{"compound": "cubic Al3Lu", "space_group": "Pm-3m, no. 221", "method": "PBEsol + defect scattering theory", "remark": "not checked against measurements; this defect holds the excess only above a site fraction of about 6e-09 at 400 °C", "ρ_0 per at.% excess Lu (dilute limit, Lu_Al antisites) [uOhm cm]": 18.6}